Computed values

Compound & Space group & System & Theory & Remark & Result \\
\hline
PbIn$_2$Ir$_6$B$_3$ & P$\bar{6}$2m, no. 189 & - & DFT (r2SCAN) & - & heat of formation -0.21 eV per atom \\
Ag3ScSb2S6 & R-3 & - & r2SCAN+rVV10 & - & volume per atom 24.9 Å³/atom \\
Ni$_2$BiLi$_3$O$_6$ & Fddd, no. 70 & - & r2SCAN+U & - & shear elastic modulus 69 GPa; modulus of elasticity in tension 174 GPa \\
Pt5Au3Al & C2/m & - & DFT (r2SCAN) & - & calculated density 18.56 g/cm3; E$_{hull}$ (compound itself excluded from the hull) 59 meV/atom; atomisation energy per atom 4.97 eV per atom; DOS at the Fermi level 0.57 per eV per atom \\
(10$\bar{1}$4)-oriented ordered Sr$_{0.5}$Ca$_{0.5}$Te surface & R$\bar{3}$m, no. 166 & - & r2SCAN+rVV10 & - & surface energy 0.44 J/m^2 \\
Zn$_3$Cu$_2$Ni$_2$Ge & P4/mmm, no. 123 & - & r2SCAN+rVV10 & - & volume per atom 12.0 Å³/atom \\
Pt$_8$Ru$_8$Sc$_{15}$Si & F$\bar{4}$3m, no. 216 & - & DFT (r2SCAN) & - & net magnetization 0.00 μ_B/atom \\
Ga$_2$SeS$_2$ & Cmc2$_1$, no. 36 & - & hybrid DFT (HSE06) & - & theoretical direct gap E$_g$^dir 2.21 eV \\
(111)-oriented CdPt surface & Pmma, no. 51 & - & DFT (r2SCAN) & - & electron work function 4.58 eV \\
Mg3WN4 & Pnma & (100) surface & band alignment in G0W0 (on r2SCAN's bands) & - & G0W0 ionization potential of the most stable surface 6.13 eV; electron affinity χ at the G_0W_0 level 1.29 eV \\
ZrTe3O8 & Ia-3 & - & HSEsol & - & theoretical energy band gap 5.14 eV \\
W$_2$Zr$_3$C$_4$ & P$\bar{3}$m1, no. 164 & Cu in dilute solid solution & DFT (r2SCAN) & - & Cu solution enthalpy 2.09 eV; Cu solution enthalpy at saturation 2.09 eV; misfit volume of Cu 1.4 Å³; enthalpy of solution at saturation relative to that from the pure element 0.00 eV \\
ReMo$_2$Ti$_2$ScCu$_{12}$Cs$_6$Te$_8$Se$_{12}$S$_4$ & Pm, no. 6 & neutral missing copper atom (v$_\text{Cu}$) & DFT (r2SCAN) & - & total magnetic moment difference (cell with one vacancy minus perfect cell) 0.00 μ_B \\
CdHgCaF$_6$ & P$\bar{6}$, no. 174 & - & r2SCAN+rVV10 & - & net magnetization 0.00 μ_B/atom \\
NbAu$_2$CuSe$_4$ & P$\bar{4}$2m, no. 111 & - & DD-r2SCANH with spin-orbit coupling & - & DD-r²SCANH direct–fundamental gap difference E$_g$,dir − E$_g$ 0.42 eV \\
HgGe7V16O48 & P-1 & - & r2SCAN+U & the magnetic order is undecided & net magnetization 0.19 μ_B/atom \\
TiSc$_7$P$_8$ & Fm$\bar{3}$m, no. 225 & - & DFT (r2SCAN) & - & net magnetization 0.00 μ_B/atom \\
Pt$_4$IrCo$_4$ & Cmcm, no. 63 & - & DFT (r2SCAN) & - & shear elastic modulus 87 GPa; modulus of elasticity in tension 232 GPa \\
Ga$_6$Ag$_5$O$_{12}$ & P$\bar{3}$m1, no. 164 & - & DFT (r2SCAN) & - & bulk modulus 142 GPa \\
Ag2BiO4 & I41/a & - & DFT (r2SCAN) & - & theoretical energy band gap 0.00 eV \\
Cs2KIn4B4N4 & P-6m2 & - & r2SCAN+rVV10 & - & volume per atom 23.0 Å³/atom \\
CuAlTeS & Cc & carriers: holes & hybrid DFT (HSE06) & - & HSE06 hole effective mass along the lightest direction 0.33 m_0; largest principal hole effective mass (HSE06) 1.44 m_0; assured hole density-of-states effective mass (HSE06) 0.61 m_0; p-type Fermi surface complexity factor calculated with the HSE06 hybrid functional 1.0; assured hole Fermi surface complexity factor (HSE06) 1.0; smallest HSE06-calculated vertical energy distance from the hole band to the next band near the VB edge 0.19 eV \\
BeSe & P6$_3$mc, no. 186 & - & r2SCAN+rVV10 & - & heat of formation -0.94 eV per atom \\
ordered In$_{0.5}$Ga$_{0.5}$AlTe$_3$ & P1, no. 1 & - & a search for surface states (r2SCAN) & may differ on a face or cut of like energy & theoretical combined extension of occupied and unoccupied surface states into the gap 0.00 eV; theoretical intrusion of filled surface bands into the bulk gap 0.00 eV; theoretical in-gap extent of unoccupied surface states below the bulk CBM 0.00 eV \\
Al$_3$Zn$_2$Cd$_2$Cu$_3$Te$_8$Se$_2$ & C2, no. 5 & - & DFT (r2SCAN) & - & heat of formation -0.52 eV per atom \\
V$_2$PaSi$_2$C & P4/mmm, no. 123 & - & DFT-PBEsol & - & heat of formation -0.70 eV per atom \\
Ga$_3$La$_3$Sb$_2$O$_{12}$ & Ia$\bar{3}$d, no. 230 & - & DFT (r2SCAN) & - & heat of formation -2.46 eV per atom \\
CsPd5SnTe2 & P4/mmm & - & r2SCAN+rVV10 & - & heat of formation -0.62 eV per atom \\
ZnIrY & Cmcm, no. 63 & - & DFT (r2SCAN) & - & calculated density 10.17 g/cm3; E$_{hull}$ (compound itself excluded from the hull) 16 meV/atom; atomisation energy per atom 4.97 eV per atom; DOS at the Fermi level 0.47 per eV per atom \\
NaCdBr3 & R-3 & - & hybrid DFT (HSE06) & - & net magnetization 0.00 μ_B/atom \\
BiY$_4$S$_2$ & Cmcm, no. 63 & - & r2SCAN+rVV10 & - & theoretical energy band gap 0.00 eV \\
(010)-oriented Sc$_{16}$GdBa$_{14}$KO$_{40}$ surface & Pm, no. 6 & - & DFT (r2SCAN) & - & surface energy 1.00 J/m^2 \\